{"compound": "initially unpassivated InP(110) with hydrogen adsorbed to an areal density of 12.2 atoms/nm²", "system": "in-plane supercell area: 1.47 nm2", "method": "HSE06//r²SCAN+rVV10", "remark": "a rebuilt layer, which a real surface needn't reach; r2SCAN+rVV10 missed its lab check on level shifts", "vacuum level shift relative to the unmodified surface, referenced to the electrostatic potential deep in the slab [eV]": -0.46}
{"compound": "Si(111):H (one H per top Si atom) after 5.2 nm⁻² of the H is displaced by F", "system": "in-plane supercell area: 1.15 nm2", "method": "rev-vdW-DF2//r²SCAN+rVV10", "remark": "r2SCAN+rVV10 missed its lab check on level shifts", "vacuum level shift relative to the unmodified surface, referenced to the electrostatic potential deep in the slab [eV]": 1.21}